DFT results

PW91 run on stishovite (SiO2) in P42/mnm, (001) surface, 6.7 Å film (remark: doubtful: it includes the strain energy of another functional's geometry) finished: γ_surf = 2.7 J m-2; vs expt.: SiO2 (amorphous): mean surface energy 0.26 J/m² (siloxane (Si-O-Si) surface)
DFT (LDA) run on Zn2SSe(11-20) in P3m1, No. 156, d_slab = 3.9 Å finished: γ_surf = 0.5 J m-2
rev-vdW-DF2 run on hcp Y(11-20), d_slab = 9.0 Å (remark: doubtful: it includes the strain energy of another functional's geometry) finished: γ_surf = 1.2 J m-2
PW91 run on B2 RuSi(110), d_slab = 10.4 Å (remark: doubtful: it includes the strain energy of another functional's geometry) finished: γ_surf = 1.6 J m-2
PET-MAD-S 1.6 (machine-learned potential) run on MoC in F-43m, (110) surface, 11.5 Å film finished: γ_surf = 1.7 J m-2
DFT-PBEsol run on L12 CuNi3(111), d_slab = 6.0 Å finished: γ_surf = 2.1 J m-2
RPBE+U run on TiO2(010) in Pnma, No. 62, d_slab = 5.5 Å (remark: doubtful: it includes the strain energy of another functional's geometry) finished: γ_surf = 0.2 J m-2; vs expt.: TiO2 (rutile, P42/mnm): mean surface energy 2.2 J/m² (anhydrous surface)
PET-OMat-S (machine-learned potential) run on rock-salt PbTe in Fm-3m, (001) surface, 16.1 Å film finished: γ_surf = 0.1 J m-2
DFT-PBE run on CaCu2ZrSn2(11-20) in R3m, No. 160, d_slab = 9.0 Å finished: γ_surf = 1.2 J m-2
PBE+D3(BJ) run on α-Ga2O3(0001) in R-3c, No. 167, d_slab = 6.8 Å (remark: doubtful: it includes the strain energy of another functional's geometry) finished: γ_surf = 1.2 J m-2
DFT-PBE run on hcp Mn(0001), d_slab = 4.0 Å (remark: doubtful) finished: γ_surf = 2.7 J m-2
EAM (force field) run on TiAu4 in I4/m, (001) surface, 7.9 Å film finished: γ_surf = 1.1 J m-2
revPBE+D3(BJ) run on Ca3SSe2(11-20) in P-6m2, No. 187, d_slab = 8.2 Å (remark: doubtful: it includes the strain energy of another functional's geometry) finished: γ_surf = 1.0 J m-2
SCAN run on Ga2S3 in Imm2, (100) surface, 9.1 Å film (remark: doubtful: it includes the strain energy of another functional's geometry) finished: γ_surf = 0.5 J m-2
DFT (LDA) run on TiCrP in P-62m, (10-10) surface, 5.5 Å film (remark: doubtful: it includes the strain energy of another functional's geometry) finished: γ_surf = 3.1 J m-2
optB88-vdW run on CaAgZn(001) in C2/m, No. 12, d_slab = 10.6 Å (remark: doubtful: it includes the strain energy of another functional's geometry) finished: γ_surf = 0.9 J m-2
EAM (force field) run on CoNiAl2(001) in Cmcm, No. 63, d_slab = 6.1 Å finished: γ_surf = 2.6 J m-2
AM05 run on Fe2CoNi(110) in P4/mmm, No. 123, d_slab = 6.2 Å (remark: doubtful: it includes the strain energy of another functional's geometry) finished: γ_surf = 2.6 J m-2
DFT-PBE run on VTaO4(010) in Cmmm, No. 65, d_slab = 6.7 Å finished: γ_surf = 0.4 J m-2
DFT-PBE run on HfPtSi in F-43m, (110) surface, 4.3 Å film finished: γ_surf = 1.9 J m-2
PET-OMat-S (machine-learned potential) run on ScNbSi4(110) in F222, No. 22, d_slab = 6.4 Å finished: γ_surf = 1.8 J m-2
PET-OMat-S (machine-learned potential) run on Mn2SeTe(11-20) in R3m, No. 160, d_slab = 4.2 Å (remark: not the ground state) finished: γ_surf = 0.3 J m-2
MACE-MPA-0 (machine-learned potential) run on AuInTe2(11-20) in P3m1, No. 156, d_slab = 6.8 Å finished: γ_surf = 0.2 J m-2
DFT-PBE run on tetragonal WSi2(110) in I4/mmm, No. 139, d_slab = 4.6 Å finished: γ_surf = 2.2 J m-2
MACE-MPA-0 (machine-learned potential) run on fcc Cu(111), d_slab = 16.5 Å finished: γ_surf = 1.2 J m-2; vs expt.: Cu (Fm-3m): mean surface energy 1.75 J/m² (in ultra high vacuum or helium)
DFT (LDA) run on Ca2Au2Pb(100) in P4/mbm, No. 127, d_slab = 3.9 Å finished: γ_surf = 1.0 J m-2
DFT-PBE run on WN(10-10) in P63mc, No. 186, d_slab = 7.5 Å finished: γ_surf = 1.3 J m-2
LAK run on Pb3S2Se(110) in I4/mmm, No. 139, d_slab = 9.0 Å (remark: doubtful: it includes the strain energy of another functional's geometry) finished: γ_surf = 0.2 J m-2
PET-OMat-S (machine-learned potential) run on PtAg3(111) in Pm-3m, No. 221, d_slab = 4.6 Å finished: γ_surf = 0.9 J m-2
PET-OMat-S (machine-learned potential) run on AuAlAsBr(010) in Cc, No. 9, d_slab = 22.8 Å finished: γ_surf = 0.2 J m-2
PET-OMAD-S (machine-learned potential) run on TaSiAs(100) in P4/nmm, No. 129, d_slab = 3.5 Å finished: γ_surf = 1.7 J m-2
SevenNet-0 (machine-learned potential) run on BaSiN2(001) in Cmce, No. 64, d_slab = 11.3 Å finished: γ_surf = 1.1 J m-2